Computed values

C-site Ti in 4H-carborundum (space group P63mc, no. 186) (4H, h-site C, charge +1, 1 unpaired electron, Ti relaxed away from the site like an interstitial beside a vacancy, without free-carrier scattering, averaged over crystal directions) was studied in r²SCAN + T-matrix and Boltzmann transport (remark: this method missed its lab check on dopants that give free carriers; the defect's scattering is probably a little low; leaves out scattering by the defect's spin or reorientation), where its 300 K lattice thermal conductivity at a defect density of 1E17 cm-3 equals 427 W/(m·K), its k_L (300 K, defect conc. 1e18 cm⁻³) equals 410 W/(m·K), its phonon thermal conductivity at 300 K and a defect density of 1 × 10¹⁹ cm⁻³ equals 316 W/(m·K) and its k_ph (300 K, defect conc. 1e20 cm⁻³) equals 160 W/(m·K).
Within PBEsol (partly with r²SCAN force constants) + T-matrix and Boltzmann transport, Ga-site Co in gallium(III) antimonide (defect charge -1, spin moment 3 μ_B, concentration 1·10²⁰ cm⁻³, neglecting scattering by free electrons and holes) (remark: the same calculation in r2SCAN missed its lab check on dopants that give free carriers; the defect's scattering is probably a little low; leaves out scattering by the defect's spin or reorientation; the host's gap nearly or wholly closes in this functional) is found to have a phonon thermal conductivity k_ph at 300 K for a Casimir length of 20 nm of 3.70 W/(m·K), a phonon thermal conductivity k_ph at 300 K for a Casimir length of 100 nm of 7.81 W/(m·K) and a phonon thermal conductivity k_ph at 300 K for a Casimir length of 1000 nm of 15.4 W/(m·K).
Within r²SCAN + T-matrix and Boltzmann transport, Zn-site In in zinc telluride (defects of charge +1 at 1 × 10²⁰ cm⁻³, no scattering by free electrons or holes) (remark: this method missed its lab check on dopants that give free carriers; the change in the bonds probably reaches beyond the atoms calculated) is found to have a phonon thermal conductivity at 300 K with the defect's mass mismatch but unchanged force constants of 16.6 W/(m·K).
Within PBEsol (partly with r²SCAN force constants) + T-matrix and Boltzmann transport, Ca on a lattice site in diamond (carbon) (neutral charge state, defect density 1×10²⁰ cm⁻³) (remark: the same calculation in r2SCAN missed its lab check; rough, as its electronic state depends on the k-points; the force constants are rough; sensitive to a small gap between the defect's levels) is found to have a phonon thermal conductivity at 300 K with the defect's mass mismatch but unchanged force constants of 821 W/(m·K) and a lattice thermal conductivity at 300 K with defect scattering from force-constant changes only of 562 W/(m·K).
Within r²SCAN + T-matrix and Boltzmann transport, N-site C in indium mononitride (neutral spin-1/2 defects at 1×10²⁰ cm⁻³, direction-averaged) (remark: this method missed its lab check; leaves out scattering by the defect's spin or reorientation; rough, as its electronic state depends on the k-points; sensitive to a small gap between the defect's levels) is found to have a phonon thermal conductivity k_ph at 300 K for a Casimir length of 20 nm of 10.6 W/(m·K), a phonon thermal conductivity k_ph at 300 K for a Casimir length of 100 nm of 23.4 W/(m·K) and a phonon thermal conductivity k_ph at 300 K for a Casimir length of 1000 nm of 39.7 W/(m·K).
Within r²SCAN + T-matrix and Boltzmann transport, B on Si's site in beta-Si3N4 (space group P63/m) (neutral, 1 unpaired electron, 1e20 defects/cm³, averaged over directions) (remark: this method missed its lab check; leaves out scattering by the defect's spin or reorientation; this method makes the pure crystal's conductivity far too high) is found to have a phonon thermal conductivity k_ph at 300 K for a Casimir length of 20 nm of 20.6 W/(m·K), a phonon thermal conductivity k_ph at 300 K for a Casimir length of 100 nm of 47.7 W/(m·K) and a phonon thermal conductivity k_ph at 300 K for a Casimir length of 1000 nm of 99.2 W/(m·K).
Si at an interstitial site in c-boron nitride (defects of charge +2, ignoring scattering from mobile carriers) was studied in HSE06 (partly with r²SCAN force constants) + T-matrix and Boltzmann transport (remark: the same calculation in r2SCAN missed its lab check on dopants that give free carriers; the defect's scattering is probably a little low; rough, as it's largely extrapolated to long waves; from a small supercell, whose images affect the defect strongly), where its phononic thermal conductivity at 300 K with 1 × 10²¹ defects per cubic centimetre equals 60.5 W/(m·K).
Sn-site Co in rutile tin(IV) oxide (space group P42/mnm, no. 136) (neutral spin-1/2 defects at 1×10²⁰ cm⁻³, direction-averaged) was studied in r²SCAN + T-matrix and Boltzmann transport (remark: this method missed its lab check; leaves out scattering by the defect's spin or reorientation), where its phonon thermal conductivity at 300 K with the defect's mass mismatch but unchanged force constants equals 42.9 W/(m·K) and its lattice thermal conductivity at 300 K with defect scattering from force-constant changes only equals 40.9 W/(m·K).
Zn-site vanadium in zinc monoxide (q = +1, S = 2/2, n_def = 1×10²⁰ cm⁻³, without phonon–carrier scattering, orientational average) was studied in r²SCAN + T-matrix and Boltzmann transport (remark: this method missed its lab check on dopants that give free carriers; leaves out scattering by the defect's spin or reorientation), where its phonon thermal conductivity at 300 K with the defect's mass mismatch but unchanged force constants equals 47.3 W/(m·K).
Interstitial B in diamond cubic Si (space group Fd-3m) (charge -1, no free-carrier scattering) was studied in HSE06 (partly with r²SCAN force constants) + T-matrix and Boltzmann transport (remark: the same calculation in r2SCAN missed its lab check on dopants that give free carriers; rough, as it's largely extrapolated to long waves; rough, as its electronic state depends on the k-points), where its phononic thermal conductivity at 300 K with 1 × 10²¹ defects per cubic centimetre equals 28.6 W/(m·K).
Within HSE06 (partly with r²SCAN force constants) + T-matrix and Boltzmann transport, In-site B in bixbyite diindium trioxide (In site of C2 symmetry, charge state +3, 1 unpaired electrons, B displaced off the site, carrier scattering excluded) (remark: the same calculation in r2SCAN missed its lab check on dopants that give free carriers; the defect's scattering is probably a little low; leaves out scattering by the defect's spin or reorientation) is found to have a 300 K lattice thermal conductivity at a defect density of 1E17 cm-3 of 12.7 W/(m·K), a k_L (300 K, defect conc. 1e18 cm⁻³) of 12.7 W/(m·K), a phonon thermal conductivity at 300 K and a defect density of 1 × 10¹⁹ cm⁻³ of 12.1 W/(m·K) and a k_ph (300 K, defect conc. 1e20 cm⁻³) of 9.34 W/(m·K).
Within r²SCAN + T-matrix and Boltzmann transport, Al-site Cr in aluminium nitride (q = -1, S = 4/2, n_def = 1×10²⁰ cm⁻³, without phonon–carrier scattering, orientational average) (remark: this method missed its lab check on dopants that give free carriers; the defect's scattering is probably a little low; leaves out scattering by the defect's spin or reorientation) is found to have a phonon thermal conductivity k_ph at 300 K for a Casimir length of 20 nm of 28.8 W/(m·K), a phonon thermal conductivity k_ph at 300 K for a Casimir length of 100 nm of 58.9 W/(m·K) and a phonon thermal conductivity k_ph at 300 K for a Casimir length of 1000 nm of 90.3 W/(m·K).
Within HSE06 (partly with r²SCAN force constants) + T-matrix and Boltzmann transport, As at an interstitial site in gallium monophosphide (defects of charge -1 at 1 × 10²⁰ cm⁻³, no scattering by free electrons or holes) (remark: the same calculation in r2SCAN missed its lab check on dopants that give free carriers; the defect's scattering is probably a little low; from a small supercell, whose images affect the defect strongly) is found to have a phonon thermal conductivity k_ph at 300 K for a Casimir length of 20 nm of 5.50 W/(m·K), a phonon thermal conductivity k_ph at 300 K for a Casimir length of 100 nm of 9.79 W/(m·K) and a phonon thermal conductivity k_ph at 300 K for a Casimir length of 1000 nm of 14.4 W/(m·K).
Within r²SCAN + T-matrix and Boltzmann transport, N-site B in gallium mononitride (q = -1, 1 unpaired spin, defect density 1e20 cm⁻³, without phonon-carrier scattering) (remark: this method missed its lab check on dopants that give free carriers; the defect's scattering is probably a little low; leaves out scattering by the defect's spin or reorientation; the change in the bonds probably reaches beyond the atoms calculated) is found to have a 300 K lattice thermal conductivity k_⊥c of 101 W/(m·K) and a lattice thermal conductivity along the c axis at 300 K of 104 W/(m·K).
Within HSE06 (partly with r²SCAN force constants) + T-matrix and Boltzmann transport, interstitial Fe in α-Al2O3 (space group R-3c) (charge +1, 3 unpaired electrons, no free-carrier scattering, 1e20 defects/cm³) (remark: the same calculation in r2SCAN missed its lab check on dopants that give free carriers; the defect's scattering is probably a little low; leaves out scattering by the defect's spin or reorientation) is found to have a 300 K lattice thermal conductivity k_⊥c of 26.3 W/(m·K) and a lattice thermal conductivity along the c axis at 300 K of 27.9 W/(m·K).
Sr on In's site in zinc-blende InP (space group F-43m) (charge -1, no free-carrier scattering) was studied in PBEsol (partly with r²SCAN force constants) + T-matrix and Boltzmann transport (remark: the same calculation in r2SCAN missed its lab check on dopants that give free carriers; the defect's scattering is probably a little low), where its 300 K lattice thermal conductivity at a defect density of 1E17 cm-3 equals 50.5 W/(m·K), its k_L (300 K, defect conc. 1e18 cm⁻³) equals 46.5 W/(m·K), its phonon thermal conductivity at 300 K and a defect density of 1 × 10¹⁹ cm⁻³ equals 33.4 W/(m·K), its k_ph (300 K, defect conc. 1e20 cm⁻³) equals 17.0 W/(m·K) and its phononic thermal conductivity at 300 K with 1 × 10²¹ defects per cubic centimetre equals 7.22 W/(m·K).
Within r²SCAN + T-matrix and Boltzmann transport, Ga-site Rh in beta-gallium sesquioxide (Ga(oct) site, charge state 0, [defect] = 1 × 10²⁰ cm⁻³, directional average) (remark: this method missed its lab check) is found to have a phonon thermal conductivity k_ph at 300 K for a Casimir length of 20 nm of 5.95 W/(m·K), a phonon thermal conductivity k_ph at 300 K for a Casimir length of 100 nm of 9.80 W/(m·K) and a phonon thermal conductivity k_ph at 300 K for a Casimir length of 1000 nm of 14.9 W/(m·K).
H on Sb's site in AlSb (space group F-43m) (neutral, H relaxed off the site, like an interstitial beside a vacancy) was studied in r²SCAN + T-matrix and Boltzmann transport (remark: this method missed its lab check; rough, as an atom is too loosely held to be harmonic), where its 300 K lattice thermal conductivity at a defect density of 1E17 cm-3 equals 62.1 W/(m·K), its k_L (300 K, defect conc. 1e18 cm⁻³) equals 56.6 W/(m·K), its phonon thermal conductivity at 300 K and a defect density of 1 × 10¹⁹ cm⁻³ equals 34.2 W/(m·K) and its k_ph (300 K, defect conc. 1e20 cm⁻³) equals 11.3 W/(m·K).
S on Ge's site in diamond-cubic Ge (space group Fd-3m) (charge +2, no free-carrier scattering, 1e20 defects/cm³) was studied in r²SCAN + T-matrix and Boltzmann transport (remark: this method missed its lab check on dopants that give free carriers), where its phonon thermal conductivity at 300 K with the defect's mass mismatch but unchanged force constants equals 55.4 W/(m·K) and its lattice thermal conductivity at 300 K with defect scattering from force-constant changes only equals 46.0 W/(m·K).
Within PBEsol (partly with r²SCAN force constants) + T-matrix and Boltzmann transport, Si on Zr's site in monoclinic ZrO2 (space group P21/c) (neutral, Si relaxed off the site, averaged over directions) (remark: the same calculation in r2SCAN missed its lab check; the host's anharmonic force constants fit less well than usual) is found to have a 300 K lattice thermal conductivity at a defect density of 1E17 cm-3 of 10.7 W/(m·K), a k_L (300 K, defect conc. 1e18 cm⁻³) of 10.7 W/(m·K), a phonon thermal conductivity at 300 K and a defect density of 1 × 10¹⁹ cm⁻³ of 10.4 W/(m·K), a k_ph (300 K, defect conc. 1e20 cm⁻³) of 8.37 W/(m·K) and a phononic thermal conductivity at 300 K with 1 × 10²¹ defects per cubic centimetre of 4.36 W/(m·K).
P-site H in zinc-blende boron monophosphide (space group F-43m, no. 216) (off-centre H configuration with q = +2, phonon–electron scattering omitted) was studied in PBEsol (partly with r²SCAN force constants) + T-matrix and Boltzmann transport (remark: the same calculation in r2SCAN missed its lab check on dopants that give free carriers; from a small supercell, whose images affect the defect strongly), where its 300 K lattice thermal conductivity at a defect density of 1E17 cm-3 equals 492 W/(m·K), its k_L (300 K, defect conc. 1e18 cm⁻³) equals 462 W/(m·K), its phonon thermal conductivity at 300 K and a defect density of 1 × 10¹⁹ cm⁻³ equals 322 W/(m·K) and its k_ph (300 K, defect conc. 1e20 cm⁻³) equals 128 W/(m·K).
Within HSE06 (partly with r²SCAN force constants) + T-matrix and Boltzmann transport, In-site Mn in rhombohedral IGZO (space group R3m, no. 160) (ordered configuration, +1 charge state, 3 unpaired spins, carrier scattering excluded, defect density 1e20 cm⁻³) (remark: the same calculation in r2SCAN missed its lab check on dopants that give free carriers; the defect's scattering is probably a little low; leaves out scattering by the defect's spin or reorientation; the change in the bonds probably reaches beyond the atoms calculated; the real, disordered material conducts heat much less well) is found to have a 300 K lattice thermal conductivity k_⊥c of 24.8 W/(m·K) and a lattice thermal conductivity along the c axis at 300 K of 16.5 W/(m·K).
Interstitial Mg in zinc-blende InAs (space group F-43m) (charge +2, no free-carrier scattering, 1e20 defects/cm³) was studied in r²SCAN + T-matrix and Boltzmann transport (remark: this method missed its lab check on dopants that give free carriers; the defect's scattering is probably a little low; the host's gap nearly or wholly closes in this functional), where its LTC at 300 K with the defect modelled as massless and altering only the interatomic force constants equals 17.0 W/(m·K).
Within r²SCAN + T-matrix and Boltzmann transport, V_Se in zinc monoselenide (defects of charge +2 at 1 × 10²⁰ cm⁻³, no scattering by free electrons or holes) (remark: this method missed its lab check on dopants that give free carriers; the defect's scattering is probably a little low; a lower structure may have been missed; this charge state may not be the stable one) is found to have a phonon thermal conductivity k_ph at 300 K for a Casimir length of 20 nm of 2.89 W/(m·K), a phonon thermal conductivity k_ph at 300 K for a Casimir length of 100 nm of 4.68 W/(m·K) and a phonon thermal conductivity k_ph at 300 K for a Casimir length of 1000 nm of 6.98 W/(m·K).